DFT results

Task: estimate the PBEsol result for MgLi2In (Fm-3m).
Answer: bulk modulus 33 GPa

Q: What does PBEsol give for NbMo (Pm-3m)?
A: The bulk modulus is 234 GPa.